First-principles data

[HSEsol] CaY₂O₄ (space group #227): net spin moment = 0.00 μB/atom
[DFT (r2SCAN)] LaSm3O6 (space group Cm) (remark: 4f moments left out): net spin moment = 0.00 μB/atom
[r2SCAN+U] Lu₂₄Cu₇CoO₄₈ (space group #2) (remark: the magnetic order is undecided): net spin moment = 0.03 μB/atom
[DFT (r2SCAN)] Ca₃ZrTi₂(BO₃)₆ (space group #147): net spin moment = 0.00 μB/atom